DFT results

Calculations on ordered CsMg0.5Cd0.5As (P-4m2, no. 115) with TPSS yield a volume of 32 Å³ per atom.
With HSE06, we obtain for the (10-10) surface of PdZn5 (P-62m) (4.1 Å film) a computed band gap of 0.0 eV.
Calculations on Zr at the Ta position in 2H-TaS2 (substituted fraction x = 1/8) with HSE06+D3(BJ) (remark: doubtful: the cells may differ in a second way, such as a distortion that only some of them made, so their differences needn't come from the stated change) yield a density of states within about 0.4 eV of the Fermi level of 0.378 states/eV per atom.
Calculations on the (001) face of Ti3Cu2O (P4132, no. 213) (film 8.3 angstroms in thickness) with vdW-DF-cx (remark: doubtful: it includes the strain energy of another functional's geometry) yield a surface energy of 2.6 J/m².
Calculations on a neutral native B interstitial in Pd6B (C2/c, no. 15) (42-atom supercell, B-rich conditions) with r²SCAN yield a formation energy of -0.8 eV.
With GGA-PBEsol, we obtain for Pd substituting for Al in Pt3Al (Pm-3m) (25% Pd) a density of states within about 0.4 eV of the Fermi level of 0.811 states/eV per atom.
Calculations on B at the C position in LiCoC4O4 (P-43m, no. 215) (25% B-doped) with PBEsol+DMFT yield a largest lasting moment of a d shell in the paramagnet of 0.275 μB and a largest instantaneous moment of a d shell of 1.313 μB.
Calculations on a (110) surface slab of Cs2LiFeCl6 (approx. thickness 14 Å, F instead of the outermost Cl) with HISS yield a largest spin moment on one atom of 4.237 μB.
With GGA-PBEsol, we obtain for a neutral Sn-on-Bi antisite defect in Au2Ag2SnBi (I4mm, no. 107) (periodic cell with 30 atoms) a density of states within about 0.4 eV of the Fermi level of 0.338 states/eV per atom.
Calculations on Pb at the Ti position in Ti2GaN MAX phase (substituted fraction x = 1/16) with SG4 (remark: doubtful: it includes the strain energy of another functional's geometry) yield a substitution energy of 5.3 eV.
With r²SCAN, we obtain for C at the O position (6-fold site) in tetragonal SrHfO3 (I4/mcm, no. 140) (substituted fraction x = 1/18) a lattice constant a of 5.735 Å, a lattice constant c of 8.446 Å, a mean distance from the doped site to its 2 nearest neighbours of 2.235 Å and a change in volume per atom of 1.557 %.
With HSE06, we obtain for the (10-10) surface of LiInSe2 (R-3m) (5.6 Å film) an electron affinity of 3.8 eV.
Calculations on the (010) face of MoCoNi2Si5 (Imm2, no. 44) (film 7.6 angstroms in thickness) with HSE06 yield a computed band gap of 0.0 eV.
Calculations on the (001) face of Y4Ge2N (I4/mmm, no. 139) (film 15.1 angstroms in thickness) with SevenNet-0 (machine-learned potential) yield a surface energy of 0.6 J/m².
Calculations on the (110) face of RbPS3 (Immm, no. 71) (film 5.4 angstroms in thickness) with TASK yield an electron affinity of 2.5 eV.
With GGA-PBEsol, we obtain for a (100) surface slab of Pr2Pt2In (film thickness ~8 Å) a magnetic moment of 0.9 μB per atom.